{"compound": "an Al dangling bond (backed by three N) near the interface of Si3N4 on the polar faces of Al0.25Ga0.75N", "system": "0.7 Å into the Al0.25Ga0.75N from interface 1, the metal face, (0001), of Al0.25Ga0.75N against Si3N4", "method": "HISS", "remark": "one site in one model; the same calculation in HSE06 failed its lab check on Si and SiC", "effective correlation energy U (charge 0) [eV]": 0.99}
{"compound": "oxygen vacancy (V_O) close to the interface between amorphous HfO₂ and amorphous Al₂O₃", "system": "0.5 Å deep in the a-HfO₂ layer measured from interface 2, bonded to 1 Al and 3 Hf", "method": "r2SCAN", "remark": "one site in one model; not converged with the cell's size; a lower structure may be missing; the same calculation in HSE06 missed its lab check", "effective correlation energy U (charge +1) [eV]": -0.77}
{"compound": "self-trapped holes (a peroxide at charge +2) in amorphous InGaZnO4 of low density (4.75 g/cm³)", "system": "on atoms within a few Å of an O site at the top of the valence band, originally bonded to Zn at 2.00 Å, Zn at 2.07 Å, Zn at 2.18 Å, In at 2.20 Å", "method": "HISS", "remark": "a learned potential made the glass; not checked against measurements, and a related check on crystals missed; a single hole may be bound too weakly; one site in one model", "effective correlation energy U [eV]": -0.04}
{"compound": "an O vacancy near the interface of amorphous Al2O3 on amorphous InGa3Zn2O8", "system": "0.7 Å into the amorphous Al2O3 from interface 1, at a site bonded to 3 Al", "method": "TASK", "remark": "one site in one model; a lower structure may be missing; the same calculation in HSE06 missed its lab check", "effective correlation energy U (charge +1) [eV]": -0.98}
{"compound": "interstitial molecular O₂ in amorphous In-Ga-Zn-O with In:Ga:Zn of 3:2:1", "system": "site bordering a void, geometry at charge 0: spin-triplet O₂, both O atoms without metal bonds", "method": "HSE06", "remark": "a learned potential made the glass; not checked against measurements, and a related check on crystals missed; one site in one model", "effective correlation energy U [eV]": 0.66}
{"compound": "peroxo defect of charge +2 arising from hole self-trapping in noncrystalline In-Ga oxide (In:Ga molar ratio 1:2)", "system": "on atoms no more than a few Å from an O site at the VB top that originally had one Ga–O bond of 1.87 Å and In–O bonds of 2.02 and 2.05 Å", "method": "DD-PBE0", "remark": "a learned potential made the glass; not checked against measurements, and a related check on crystals missed; a single hole may be bound too weakly; one site in one model", "effective correlation energy U [eV]": -1.23}
{"compound": "interstitial oxygen in amorphous indium gallium zinc oxide (In:Ga:Zn = 1:4:1)", "system": "at a site where it rests at charge 0 as a peroxide ion, with O bonded to Ga at 2.03 Å, Ga at 2.10 Å, and O bonded to Zn at 2.03 Å, In at 2.17 Å, In at 2.25 Å", "method": "DD-PBE0", "remark": "a learned potential made the glass; not checked against measurements, and a related check on crystals missed; a single hole may be bound too weakly; one site in one model", "effective correlation energy U [eV]": -0.73}
{"compound": "amorphous Ga-Zn-O (Ga:Zn = 1:5) containing one interstitial O₂ molecule", "system": "void-adjacent site average", "method": "HISS", "remark": "a learned potential made the glass; not checked against measurements, and a related check on crystals missed", "effective correlation energy U [eV]": 0.29}
{"compound": "an O vacancy near the interface of Al2O3 on 4H-SiC(0001)", "system": "2.9 Å into the amorphous Al2O3 from interface 1, the Si face, (0001), of 4H-SiC against Al2O3, at a site bonded to 3 Al", "method": "r2SCAN", "remark": "one site in one model; includes a wider rearrangement of the stack; not converged with the cell's size; a lower structure may be missing; the same calculation in HSE06 missed its lab check", "effective correlation energy U (charge +1) [eV]": -1.53}
{"compound": "N on O's site in amorphous In-Ga-Zn oxide (In:Ga:Zn = 3:1:1)", "system": "at an O site originally bonded to In at 2.09 Å, In at 2.12 Å, In at 2.15 Å", "method": "r2SCAN", "remark": "a learned potential made the glass; not checked against measurements, and a related check on crystals missed; a single hole may be bound too weakly; one site in one model", "effective correlation energy U [eV]": 0.86}
{"compound": "interstitial oxygen in amorphous indium gallium zinc oxide (In:Ga:Zn = 3:1:2)", "system": "where, in charge state 0, a peroxide bond joins an O lying 2.12 and 2.20 Å from two In atoms to an O lying 2.03 Å from Zn and 2.19 and 2.27 Å from two In atoms", "method": "r2SCAN", "remark": "a learned potential made the glass; not checked against measurements, and a related check on crystals missed; a single hole may be bound too weakly; one site in one model", "effective correlation energy U [eV]": 0.37}
{"compound": "W on Hf's site near the interface of amorphous HfO2 on amorphous InGa3Zn2O8", "system": "0.6 Å into the amorphous HfO2 from interface 2, at a site bonded to 6 O", "method": "HSE06", "remark": "one site in one model; this method missed its lab check", "effective correlation energy U (charge +1) [eV]": 0.74}
{"compound": "interstitial O near the interface of amorphous Al2O3 on amorphous InGaZn4O7", "system": "5.4 Å into the amorphous Al2O3 from interface 2, bonded to 1 O at charge +2, bonded to 4 Al at charge -2", "method": "TASK", "remark": "one site in one model; the defect moves or rebonds away from this site; its depth differs with its charge; the same calculation in HSE06 missed its lab check", "effective correlation energy U (charge 0) [eV]": 0.98}
{"compound": "N on O's site in amorphous Ga-Zn oxide (Ga:Zn = 5:1)", "system": "at an O site originally bonded to Ga at 1.79 Å, Ga at 1.88 Å, Ga at 1.91 Å", "method": "HISS", "remark": "a learned potential made the glass; not checked against measurements, and a related check on crystals missed; a single hole may be bound too weakly; one site in one model", "effective correlation energy U [eV]": 0.47}
{"compound": "near-interfacial C_i defect in the SiO₂-on-4H-SiC(1-100) structure", "system": "1.1 Å into the amorphous SiO2 from interface 1, bonded to 1 C + 1 O at charge +2, bonded to 1 O + 2 Si at charge -2", "method": "HISS", "remark": "one site in one model; includes a wider rearrangement of the stack; the defect moves or rebonds away from this site; the same calculation in HSE06 missed its lab check", "effective correlation energy U (charge +1) [eV]": 0.56, "effective correlation energy U (charge -1) [eV]": 1.27}
{"compound": "threefold-coordinated Ga atom with one dangling bond and three N neighbours, near the interface between SiO₂ and the polar faces of GaN", "system": "0.6 Å into the GaN from its (0001) gallium-face interface with SiO₂ (interface 1)", "method": "HISS", "remark": "one site in one model; the same calculation in HSE06 failed its lab check on Si and SiC", "effective correlation energy U (charge 0) [eV]": 0.77}